Calculated properties

Q: What does TASK give for a Pd-for-Y substitution in rocksalt YN (space group Fm-3m) (1 of 16 replaced) (remark: doubtful)?
A: The net magnetic moment of the simulation cell (spin only) is 0.480 Bohr magnetons and the largest atomic spin magnetic moment is 0.264 Bohr magnetons.

Q: What does HSE12 give for neutral Co on the Rh site in TaMoRh3Co3 (space group P-6m2) (24-atom host supercell) (remark: doubtful)?
A: The net magnetic moment of the simulation cell (spin only) is 16.76 Bohr magnetons.

Q: What does LDA give for a neutral Y vacancy (next to 6 Se) in Y2Tl2SSe3 (space group P3m1) (32-atom host supercell) (remark: doubtful)?
A: The net magnetic moment of the simulation cell (spin only) is 0.000 Bohr magnetons and the largest atomic spin magnetic moment is 0.000 Bohr magnetons.

Q: What does optB88-vdW give for a Sb-for-Se substitution (site 4 of 7) in HfSn3SSe7 (space group P3m1) (1 of 21 replaced) (remark: doubtful: the moment doesn't fit the electron count, so bands are partly filled on this k-mesh)?
A: The net magnetic moment of the simulation cell (spin only) is 0.748 Bohr magnetons and the largest atomic spin magnetic moment is 0.195 Bohr magnetons.

Q: What does r2SCAN give for a neutral Mg vacancy (site 1 of 3) in Mg3Cd3Se4Te2 (space group P1) (24-atom host supercell) (remark: doubtful: the moment doesn't fit the electron count, so bands are partly filled on this k-mesh)?
A: The net magnetic moment of the simulation cell (spin only) is 1.777 Bohr magnetons and the largest atomic spin magnetic moment is 0.317 Bohr magnetons.

Task: estimate the WC result for a Mn-for-Cu substitution in MgCu2SiS4 (space group Pmn21) (1 of 8 replaced).
Answer: net magnetic moment of the simulation cell (spin only) 4.003 Bohr magnetons and largest atomic spin magnetic moment 3.848 Bohr magnetons

Task: estimate the r2SCAN result for a N-for-O substitution (site 3 of 3) in yavapaiite-type BaZrP2O8 (1 of 24 replaced).
Answer: net magnetic moment of the simulation cell (spin only) 1 Bohr magnetons and largest atomic spin magnetic moment 0.557 Bohr magnetons

Q: What does LDA give for a Sn-for-P substitution in Cd2GeSiP4 (space group I-4) (1 of 20 replaced) (remark: doubtful: the moment doesn't fit the electron count, so bands are partly filled on this k-mesh)?
A: The net magnetic moment of the simulation cell (spin only) is 0.613 Bohr magnetons and the largest atomic spin magnetic moment is 0.268 Bohr magnetons.

Task: estimate the SCAN+rVV10 result for Pt substituting for Ni in PdNiF6 (space group R-3) (1 in 4).
Answer: net magnetic moment of the simulation cell (spin only) 4 Bohr magnetons and largest atomic spin magnetic moment 1.753 Bohr magnetons

Q: What does r2SCAN give for a Hf-for-Ti substitution (site 2 of 3) in ScTi5Co6 (space group C2/m) (1 of 10 replaced) (remark: doubtful: two programs disagree under PBEsol)?
A: The net magnetic moment of the simulation cell (spin only) is 9.263 Bohr magnetons.

Task: estimate the r2SCAN result for an Au-for-Hg substitution in β-HgS (space group F-43m) (1 of 27 replaced) (remark: doubtful).
Answer: net magnetic moment of the simulation cell (spin only) 0.500 Bohr magnetons and largest atomic spin magnetic moment 0.097 Bohr magnetons

Q: What does r2SCAN give for neutral vanadium on the Mg site (site 2 of 3) in Mg3VO4 (space group P2/c) (32-atom host supercell)?
A: The net magnetic moment of the simulation cell (spin only) is 3 Bohr magnetons and the largest atomic spin magnetic moment is 2.304 Bohr magnetons.

Task: estimate the r2SCAN result for a neutral Mn interstitial in Rb2Mn3Se4 (space group Ibam) (36-atom host supercell) (remark: not the ground state).
Answer: net magnetic moment of the simulation cell (spin only) 63 Bohr magnetons and largest atomic spin magnetic moment 4.500 Bohr magnetons

Task: estimate the r2SCAN result for a W-for-Mn substitution (site 1 of 2) in Mn2FeNi (space group I-4m2) (1 of 16 replaced) (remark: doubtful: a reported test of magnetic order or of stability may not show what is said of it).
Answer: net magnetic moment of the simulation cell (spin only) 79.92 Bohr magnetons and largest atomic spin magnetic moment 3.732 Bohr magnetons

Q: What does LDA give for a neutral Sc vacancy (site 1 of 2) in Sc2GaAl3N6 (space group P3m1) (48-atom host supercell) (remark: doubtful)?
A: The net magnetic moment of the simulation cell (spin only) is 0.000 Bohr magnetons and the largest atomic spin magnetic moment is 0.000 Bohr magnetons.

Task: estimate the HSE06 result for neutral Al on the Ta site (site 2 of 2) in LaAlTa2O8 (space group Cm) (24-atom host supercell) (remark: doubtful).
Answer: net magnetic moment of the simulation cell (spin only) 2 Bohr magnetons and largest atomic spin magnetic moment 1.129 Bohr magnetons

Task: estimate the LDA result for F substituting for O in Ca4OCl6 (space group P63mc) (1 in 4) (remark: doubtful: the moment doesn't fit the electron count, so bands are partly filled on this k-mesh).
Answer: net magnetic moment of the simulation cell (spin only) 0.881 Bohr magnetons and largest atomic spin magnetic moment 0.120 Bohr magnetons

Q: What does r2SCAN give for an Ag-for-W substitution in WAlO4 (space group C2/m) (1 of 8 replaced)?
A: The net magnetic moment of the simulation cell (spin only) is 1 Bohr magnetons and the largest atomic spin magnetic moment is 0.474 Bohr magnetons.

Task: estimate the WC result for a neutral Cl vacancy in LuH2O2Cl (space group P21/m) (24-atom host supercell).
Answer: net magnetic moment of the simulation cell (spin only) 0.976 Bohr magnetons and largest atomic spin magnetic moment 0.191 Bohr magnetons

Q: What does rVV10 give for neutral S on the Ga site (site 7 of 8) in Ga8TeSe5S2 (space group P3m1) (48-atom host supercell) (remark: doubtful: the moment doesn't fit the electron count, so bands are partly filled on this k-mesh)?
A: The net magnetic moment of the simulation cell (spin only) is 0.795 Bohr magnetons and the largest atomic spin magnetic moment is 0.189 Bohr magnetons.

Task: estimate the r2SCAN result for a S-for-Cl substitution (site 3 of 3) in a sheet of VNICl3 (x_S = 8.33%).
Answer: net magnetic moment of the simulation cell (spin only) 1 Bohr magnetons and largest atomic spin magnetic moment 0.421 Bohr magnetons

Task: estimate the MS2 result for a neutral Zn vacancy in MgZn2O3 (space group P-3m1) (24-atom host supercell).
Answer: net magnetic moment of the simulation cell (spin only) 2 Bohr magnetons and largest atomic spin magnetic moment 0.293 Bohr magnetons

Task: estimate the PBEsol result for a Ge-for-Ni substitution in NiTa2O6 (space group P42/mnm) (1 of 4 replaced) (remark: doubtful: the moment doesn't fit the electron count, so bands are partly filled on this k-mesh).
Answer: net magnetic moment of the simulation cell (spin only) 4.462 Bohr magnetons and largest atomic spin magnetic moment 1.384 Bohr magnetons

Task: estimate the DSH result for a Ga-for-Zn substitution (site 1 of 2) in MgHgZn2Te4 (space group I-4) (1 of 8 replaced) (remark: doubtful).
Answer: net magnetic moment of the simulation cell (spin only) 1 Bohr magnetons

Q: What does TM give for a Zr-for-Sc substitution in Cs2ScCl5 (space group P4/mmm) (1 of 4 replaced)?
A: The net magnetic moment of the simulation cell (spin only) is 1 Bohr magnetons and the largest atomic spin magnetic moment is 0.560 Bohr magnetons.

Q: What does r2SCAN give for a Bi-for-Hf substitution in HfSe (space group I41md) (1 of 18 replaced) (remark: doubtful: the moment doesn't fit the electron count, so bands are partly filled on this k-mesh)?
A: The net magnetic moment of the simulation cell (spin only) is 0.641 Bohr magnetons and the largest atomic spin magnetic moment is 0.072 Bohr magnetons.

Task: estimate the PBEsol result for a Hg-for-Al substitution in YAlO3 perovskite (1 of 8 replaced).
Answer: net magnetic moment of the simulation cell (spin only) 1 Bohr magnetons and largest atomic spin magnetic moment 0.242 Bohr magnetons

Q: What does WC give for a Ru-for-Mg substitution in MgB4 (space group Pnma) (1 of 8 replaced) (remark: doubtful: the moment doesn't fit the electron count, so bands are partly filled on this k-mesh)?
A: The net magnetic moment of the simulation cell (spin only) is 0.889 Bohr magnetons and the largest atomic spin magnetic moment is 0.669 Bohr magnetons.

Q: What does r²SCAN+D3(BJ) give for a neutral H interstitial in Y2H2ClI3 (space group P3m1) (32-atom host supercell)?
A: The net magnetic moment of the simulation cell (spin only) is 1 Bohr magnetons and the largest atomic spin magnetic moment is 0.095 Bohr magnetons.

Task: estimate the r2SCAN result for an Ag-for-Mg substitution in Mg4P6N12S (space group I-43m) (x_Ag = 25%).
Answer: net magnetic moment of the simulation cell (spin only) 0.997 Bohr magnetons and largest atomic spin magnetic moment 0.272 Bohr magnetons

Q: What does PBEsol give for a neutral Mg vacancy in MgZn2S3 (space group I-4m2) (30-atom host supercell) (remark: doubtful: the moment doesn't fit the electron count, so bands are partly filled on this k-mesh)?
A: The net magnetic moment of the simulation cell (spin only) is 1.778 Bohr magnetons and the largest atomic spin magnetic moment is 0.209 Bohr magnetons.

Task: estimate the mBEEF result for a Ca-for-Mo substitution in wolframite-type NiMoO4 (space group P2/c) (x_Ca = 12.5%) (remark: not the ground state).
Answer: net magnetic moment of the simulation cell (spin only) 12 Bohr magnetons and largest atomic spin magnetic moment 1.616 Bohr magnetons